Task: estimate the LDA result for rhombohedral W₂CSi (space group R3̄m).
Answer: computed bandgap 0.00 eV

Q: What does PBE give for tetragonal TiZr₂C₃ (space group I4/mmm)?
A: The density ρ is 6.039 g/cm^3, the mean NN distance is 2.234 Å, the unit cell dimension a is 3.263 Å, the c-axis lattice parameter is 13.76 Å and the average distance from the Ti site to its 6 nearest neighbors is 2.278 Å.

Q: What does PET-MAD-S 1.6 (machine-learned potential) give for monoclinic Zn₂GeSiN₄ (space group Pc) (-1.5% biaxial strain in the (010) plane)?
A: The strain energy per atom is 6.436 meV atom⁻¹ and the avg. in-plane stress (+ = tension) is -6.386 GPa.

Q: What does PBE give for 1T-HfS2 (space group P-3m1) (-3% biaxial strain in the (0001) plane)?
A: The electron effective mass is 0.41 m_e.